Formula  Space group  Theory  Result
tetragonal La3Ni4O2P4  No. 139  r²SCAN  electron occupation of the 5d subshell per lanthanum atom 1.7; centre of gravity of the occupied La 5d states with respect to the Fermi energy -3.44 eV; electron occupation of the 4f subshell per lanthanum atom 0.2; centre of gravity of the occupied La 4f states with respect to the Fermi energy -2.87 eV; electron occupation of the 3d subshell per nickel atom 8.9; centre of gravity of the occupied Ni 3d states with respect to the Fermi energy -2.37 eV
MgCo4O8  C2/m  r2SCAN+U  electron occupation of the 3d subshell per cobalt atom 7.0; centroid of the occupied Co 3d PDOS (E_VBM = 0) -2.79 eV; electron occupation of the 2p subshell per oxygen atom 4.9; centroid of the occupied O 2p PDOS (E_VBM = 0) -3.18 eV